monoclinic Y2TaNbO8 [No. 5], neutral Nb interstitial, 24 atoms per supercell, pure elements as reference
functional: MACE-MPA-0 (machine-learned potential)
formation energy: 3.98 eV

TiGeO4 [P-421m], neutral O vacancy (next to 2 Ge and 1 Ti), 24-atom cell, from the pure elements
functional: MACE-MPA-0 (machine-learned potential)
formation energy: 4.08 eV

Cd3SeTe2 [P3m1], neutral Te-on-Se antisite (site 2 of 2), 36-atom cell, from the pure elements
functional: SevenNet-l3i5 (machine-learned potential)
formation energy: 0.26 eV

cubic Co4Al3Fe [No. 229], neutral vacant Co site, 32 atoms per supercell, pure elements as reference
functional: PET-OMat-S (machine-learned potential)
formation energy: 1.44 eV

cubic Na3SbO3 [No. 217], neutral vacant Sb site, 28 atoms per supercell, pure elements as reference
functional: PBE
remark: doubtful: it includes the strain energy of another functional's geometry
formation energy: 7.09 eV

tetragonal ScGaAl2P4 [No. 123], neutral vacant P site (next to 4 Al, 1 Ga and 1 Sc), 32-atom supercell at +3% equibiaxial strain parallel to (001), pure elements as reservoirs
functional: PBE
remark: doubtful: it includes the strain energy of another functional's geometry
formation energy: 0.97 eV

cubic TaMoCo4 [No. 216], neutral Co-on-Mo antisite, 24 atoms per supercell, pure elements as reference
functional: PBEsol
formation energy: 0.25 eV

RuB2 [Pmmn], neutral B interstitial, 24-atom cell, B-rich
functional: revTPSS
remark: doubtful: it includes the strain energy of another functional's geometry
formation energy: 2.63 eV

monoclinic Ge4SSeTe2 [No. 6], neutral vacant Te site (site 1 of 2), 32 atoms per supercell, pure elements as reference
functional: rVV10
formation energy: 1.77 eV

hexagonal InGaSe2 [No. 187], neutral vacant Se site (next to 3 Ga), 32 atoms per supercell, pure elements as reference
functional: PET-OMat-S+D3(BJ) (machine-learned potential)
formation energy: 3.05 eV

monoclinic AuAg2 [No. 8], neutral vacant Ag site (site 2 of 8), 36-atom supercell, Au-rich conditions
functional: MACE-MPA-0 (machine-learned potential)
formation energy: 0.63 eV

tetragonal Na2Re2AsP [No. 99], neutral vacant As site, 24-atom supercell at +3% equibiaxial strain parallel to (001), pure elements as reservoirs
functional: PET-OMAD-S (machine-learned potential)
formation energy: 3.34 eV

trigonal SnGe7 [No. 156], neutral O at an interstitial site, 32-atom supercell, Ge-rich conditions
functional: PBE
remark: doubtful: it includes the strain energy of another functional's geometry
formation energy: -1.27 eV

ZnZr2 [I4/mmm], neutral N interstitial, 27-atom cell, Zn-rich
functional: r2SCAN+rVV10
remark: doubtful: it includes the strain energy of another functional's geometry
formation energy: -3.30 eV

tetragonal Li2PdH4 [No. 139], neutral Pd-on-Li antisite, 28 atoms per supercell, pure elements as reference
functional: revTPSS
remark: doubtful: it includes the strain energy of another functional's geometry
formation energy: 2.64 eV

orthorhombic Si3C2Ge [No. 25], neutral vacant Si site (site 2 of 4), 24 atoms per supercell, pure elements as reference
functional: PBEsol
formation energy: 0.68 eV